formula, space group, case, method, remark, result
ScIrGe, Pnma, "r2SCAN structure, axes b < a < c", r²SCAN, -, G/A (ballistic) across (001) 0.163 ×10¹⁵ S/m²; G/A (ballistic) across (100) 0.130 ×10¹⁵ S/m²; G/A (ballistic) across (010) 0.170 ×10¹⁵ S/m²; G/A (ballistic) across (110) 0.160 ×10¹⁵ S/m²; G/A (ballistic) across (101) 0.155 ×10¹⁵ S/m²; G/A (ballistic) across (011) 0.178 ×10¹⁵ S/m²
"α-quartz SiO2(0001) with 9.7 geminal silanols per nm², then modified (OH replaced by F: 6.3 per nm²)", -, "recoil ejection of SiF2 from the surface, single 17.77 eV recoil event, entire SiF2 fragment knocked perpendicularly away from the surface, initially held by 2 Si–O bonds with its Si atom 1.28 Å lower than the highest atom, lateral cell area 1.44 nm², 0 K", r2SCAN molecular dynamics, "may be off, as the trajectory didn't conserve energy well", surface-normal KE of SiF2 at 7.51 fs 15.06 eV; surface-normal KE of SiF2 at 16.49 fs 10.12 eV; surface-normal KE of SiF2 at 26.23 fs 5.76 eV; surface-normal KE of SiF2 at 42.73 fs 1.42 eV; surface-normal KE of SiF2 at 84.73 fs 0.21 eV; surface-normal KE of SiF2 at 200.23 fs 0.06 eV
amorphous In2O3 (a-In2O3), -, "O atom (bonded to 3 In; 3.28 Å from the defect) at an O vacancy (charge +2; the missing O was bonded to 4 In; nearest metals In at 2.2 Å, In at 2.3 Å, In at 2.3 Å, In at 2.7 Å and In at 3.6 Å)", r²SCAN, "not checked against measurements; a learned potential made the glass; includes a lasting rearrangement of the glass; without the cell's charged background, about 0.2 eV higher per unit of positive charge; with the core hole its sign may differ", "initial-state contribution to the O 1s binding energy shift from the average over O atoms in the defect-free film -0.26 eV; ΔE_B(O 1s, initial state) with respect to the same site in the defect-free cell -0.03 eV"
4H-carborundum, P6_3mc, "fluorine-on-carbon substitution next to a phosphorus-on-silicon substitution (F_C–P_Si), 4H polytype, charge 0, on the Si site with 4 C at 1.89 to 1.90 Å and the C site with 4 Si at 1.89 Å, atom: F with 2 Si at 1.62 to 1.95 Å, part of the defect", PBEsol ΔSCF on r2SCAN geometries, "such values missed their lab check, which had only other elements", F 1s core-level binding energy shift relative to substitutional F on the C site in charge state +1 -1.15 eV
S substituting for Co at the Σ11 (113)[1-10] symmetric tilt grain boundary in fluorite CoSi2, -, 1.07 solute atoms per nm², r²SCAN, -, smallest distance between an sulfur atom and any silicon atom 2.18 Å; smallest distance between an sulfur atom and any cobalt atom 2.23 Å; normal expansion relative to the clean grain boundary 0.09 Å
gaseous Ga(NCO)3, -, name: tris(isocyanato)gallium, binary-encounter-Bethe (BEB) theory on Hartree-Fock orbitals with an ωB97M-V threshold, not checked against measurements, 100 eV total electron ionisation (EI) cross-section 13.8 Å²; 200 eV total electron ionisation (EI) cross-section 12.1 Å²; 500 eV total electron ionisation (EI) cross-section 7.77 Å²; 1000 eV total electron ionisation (EI) cross-section 4.93 Å²
vanadium metal (V), Im-3m, "1/2[1-11](110) slip, stretched by 3% perpendicular to the plane, with the work term for that constant stress included", RPBE on r2SCAN geometries, not checked against measurements, γ_usf with in-plane atomic positions held fixed and relaxation along the plane normal 588 mJ/m²
isolated neutral Li–Ar atom pair, -, lowest-energy electronic solution found, scalar-relativistic r2SCAN, -, E_HOMO at R = 1.2 Å -2.89 eV; E_HOMO at R = 1.3 Å -2.81 eV; E_HOMO at R = 1.4 Å -2.76 eV; E_HOMO at R = 1.5 Å -2.72 eV; E_HOMO at R = 1.6 Å -2.70 eV; E_HOMO at R = 1.8 Å -2.69 eV
Al(acac)(CH3)2(ads) on Ni(111), -, acac: acetylacetonate, optB88-vdW//rev-vdW-DF2, "the same calculation in rev-vdW-DF2 missed its lab check; some starts fell apart, so it may be short-lived", "energy of adsorption (negative = exothermic) -1.36 eV; formation energy relative to Al(s), CH4(g), H2O(g) and H2(g) 2.95 eV"
a 6-atom Ni cluster on Ru(0001), -, unreacted with the surface, RPBE, the same calculation in r2SCAN+rVV10 missed its lab check, energy of the heaped or upright form less the flat-lying form 1.20 eV
an isolated pair of neutral Na and Ni atoms, -, lowest electronic state found, scalar-relativistic r2SCAN, -, E_HOMO at R = 1 Å -2.76 eV; E_HOMO at R = 1.1 Å -2.96 eV; E_HOMO at R = 1.2 Å -3.26 eV; E_HOMO at R = 1.3 Å -3.62 eV; E_HOMO at R = 1.4 Å -3.76 eV; E_HOMO at R = 1.5 Å -3.62 eV
reaction AlH2(Cp)* → AlH(Cp)* + H* on Al/Ir-terminated IrAl(110), -, -, r2SCAN+rVV10//rev-vdW-DF2, the same calculation in rev-vdW-DF2 missed its lab check; a bond is so stretched that an adsorbate may be little more than its pieces; the saddle has no imaginary mode on a rigid slab, activation energy from the adsorbed reactant 0.26 eV
amorphous Ga-Zn oxide (Ga:Zn = 2:1), -, "Ga atom (neighbours O at 1.83, 1.88 and 1.90 Å; H at 1.54 Å; nearest metal Ga at 2.94 Å; 1.54 Å from the defect) at an O vacancy holding one H (charge 0; as H on metal; the missing O was bonded to 2 Ga and 1 Zn; nearest metals Ga at 1.8 Å, Ga at 2.1 Å, Zn at 2.4 Å, Ga at 3.6 Å and Ga at 3.6 Å)", r²SCAN, a learned potential made the glass; it may ionize in a larger cell; this form is never the stable one in HSE06, N_s↑ − N_s↓ in the atom's PAW sphere 0.008 electrons; atomic p spin population (PAW sphere) 0.011 electrons; d-projected spin population within the atomic PAW sphere 0.003 electrons
elementary step SiClN(C(CH3)(NCH(CH3)2))(CH(CH3)2)* → SiN(C(CH3)(NCH(CH3)2))(CH(CH3)2)* + Cl* over NiSi2(111) with Si termination, -, -, RPBE//rev-vdW-DF2, -, activation energy from the adsorbed reactant 0.53 eV
gas-phase dissociative ionization e⁻ + tBuI → tBu⁺ + I + 2 e⁻, -, parent molecule: tert-butyl iodide, r2SCAN-D4//ωB97X-D3(BJ), -, 0 K thermochemical limit for the reaction 8.85 eV
"β-Si3N4(0001) with mixed OH/NH termination (6.0 and 6.0 groups per nm², respectively)", -, "tricarbonyl(cycloheptatriene)molybdenum adsorbed, supercell area of 1.50 nm²", transition-state theory on HSE06-D3(BJ)//r2SCAN+rVV10, not checked against measurements; the slab has a lower form, "k_B T² d ln k_des/dT for molecular desorption at 250 °C 0.71 eV; lg(k_des/s⁻¹), molecular desorption, T = 150 °C 9.6; lg(k_des/s⁻¹), molecular desorption, T = 250 °C 11.3; lg(k_des/s⁻¹), molecular desorption, T = 350 °C 12.3; lg(k_des/s⁻¹), molecular desorption, T = 450 °C 13.1"